Simulation summary

Compound  Symmetry  System  Functional  Result
ordered PbTe<sub>0.5</sub>S<sub>0.5</sub>  P4/mmm  Bi incorporated on the Te sublattice, 1 in 8  GGA-PBEsol  substitution energy 1.40 eV
Pt<sub>3</sub>Au<sub>2</sub>Ag  Amm2  (010) surface, 5.5 Å film  BLYP  work function 5.00 eV